Calculated properties

r²SCAN predicts that WTa3Se5Te3 (P3m1) (remark: doubtful: it includes the strain energy of another functional's geometry) has a formation energy of -0.60 eV per atom.
optB86b-vdW gives NbWS2Te2 (P3m1) (remark: doubtful: it includes the strain energy of another functional's geometry) a formation energy of -0.61 eV per atom.
GGA-PBE gives Ni2Cu2Al (I4/mmm) a formation energy of -0.27 eV per atom.
GGA-PBEsol gives Co2OS (P3m1) a formation energy of -0.57 eV per atom.
PET-OMat-S (machine-learned potential) gives W3ReS8 (P-6m2) (remark: doubtful: it includes the strain energy of another functional's geometry) a formation energy of -0.66 eV per atom.
GGA-PBEsol gives ordered Mg0.4Hg0.6O (Imm2) a formation energy of -1.21 eV per atom.
GGA-PBEsol predicts that Ge4TiSnO8 (P2/m) has a formation energy of -1.70 eV per atom.
SevenNet-0 (machine-learned potential) predicts that ordered Hg0.25Zn0.75S (Cm) has a formation energy of -0.61 eV per atom.